With HSE12s, we obtain for KGaSi in P6₃/mmc, no. 194 a theoretical minimum direct energy gap of 0.963 eV.